Sc2S (P63mc) by optB88-vdW -> density of states within about 0.2 eV of the Fermi energy 0.947 states/eV per atom
NbPdGe (I4/mmm) by PBEsol -> density of states within about 0.2 eV of the Fermi energy 0.529 states/eV per atom, Hill-averaged shear modulus GH 78.24 GPa, E_Hill 207.2 GPa, elastic stiffness c11 259.8 GPa, elastic stiffness c12 185.5 GPa, elastic stiffness c13 129.6 GPa
Ga3SeP2 (Immm) by r2SCAN -> density of states within about 0.2 eV of the Fermi energy 0.218 states/eV per atom, Hill-averaged shear modulus GH 56.72 GPa, E_Hill 140.8 GPa, ν (Hill average) 0.241, polycrystalline longitudinal sound velocity 5.522 km/s, speed of sound (shear waves, polycrystal) 3.224 km/s
BeZnPb2Sb3P (P1) by PBEsol -> density of states within about 0.2 eV of the Fermi energy 0.152 states/eV per atom
Nb5Mo3 (P4/mmm), (100) in-plane biaxial strain of +2%, no out-of-plane cell relaxation by r²SCAN+D3(BJ)-ATM -> density of states within about 0.2 eV of the Fermi energy 0.832 states/eV per atom, E_strained − E_unstrained 20.68 meV/atom, mean in-plane stress σ∥ (positive = tensile) 9.150 GPa
TaP (Cmcm) by AM05 -> density of states within about 0.2 eV of the Fermi energy 0.460 states/eV per atom, average band velocity magnitude at EF 4.648 10⁵ m/s
Ti2ZrS4Se2 (P3m1), under biaxial strain of -1% in the (0001) plane by r2SCAN -> density of states within about 0.2 eV of the Fermi energy 0.126 states/eV per atom
Ba2CaAu (Amm2) by r²SCAN+SOC -> density of states within about 0.2 eV of the Fermi energy 0.983 states/eV per atom, average band velocity magnitude at EF 2.577 10⁵ m/s